Calculated properties

DFT (r2SCAN) gives the (010) facet of MnAl2O5 (space group Cc) a surface energy σ of 2.1 J/m^2.

DFT (r2SCAN) predicts that the (112) surface of SrLaMgSbO6 (space group Pc) has a surface energy σ of 1.4 J/m^2.

DFT (r2SCAN) gives the (201) facet of SmCo2RuB2 (space group Cmmm) a surface energy σ of 2.2 J/m^2.

DFT (r2SCAN) gives the (001) surface of Ir6BeGa4Si (space group P4mm) a surface energy σ of 1.2 J/m^2.

r²SCAN+rVV10 gives the (001) facet of Ti4C2Bi3 (space group Immm) a surface energy σ of 0.1 J/m^2.

DFT (r2SCAN) predicts that the (011) surface of BaCaH4 (space group P21/m) has a surface energy σ of 0.5 J/m^2.

DFT (r2SCAN) predicts that the (11-23) facet of Ni3CoTe8 (space group R-3m) (without spin polarization) has a surface energy σ of 0.4 J/m^2.

DFT (r2SCAN) predicts that the (101) facet of HoNiGe3 (space group Cmmm) (without spin polarization) has a surface energy σ of 1.2 J/m^2.

DFT (r2SCAN) predicts that the (110) facet of Bi2WO6 (space group Aea2) has a surface energy σ of 0.7 J/m^2.

r²SCAN+rVV10 predicts that the (113) surface of Cs2AuN3 (space group P4/mbm) has a surface energy σ of 0.3 J/m^2.

r²SCAN+U+rVV10 predicts that the (114) facet of Cu4O3 (space group I41/amd) (remark: may be polar) has a surface energy σ of 1.4 J/m^2.

r²SCAN+U predicts that the (010) facet of CaMnSi2O6 (space group C2/c) has a surface energy σ of 1.0 J/m^2.